DFT results

Mo interstitial in a-La2O3 (mean of per-cell minimum-energy sites) was studied in r²SCAN (remark: not checked against measurements; a learned potential made the glass), where its transition level above valence band (+6/+5) equals 1.52 eV, its transition level above valence band (+5/+4) equals 1.94 eV and its transition level above valence band (+4/+3) equals 2.24 eV.

A surface Si atom (bonded to 3 Si, and to Si of the adsorbate; 0.3 Å below the adsorbate-free surface's top heavy atom; one of 2 alike) beside reacted Si2H6 (split into 2 × SiH3 (on Si)) on adsorbate-free Si(100) with buckled Si-Si dimers in a p(2×2) arrangement (adsorbate coverage of 0.85 per nm²) was studied in r²SCAN ΔSCF on r²SCAN+rVV10 geometries (remark: its lab check passed, but had no case like this; other products may be lower), where its core-level Si 2p3/2 binding energy (from the vacuum level of the adsorbate-free surface, calibrated to one measured line) equals 104.17 eV, its core-level Si 2p3/2 binding-energy shift (relative to the substrate's own line) equals -0.08 eV, its initial-state part of the Si 2p3/2 shift (relative to the substrate's own line) equals -0.19 eV and its final-state (screening) part of the Si 2p3/2 shift (relative to the substrate's own line) equals 0.11 eV.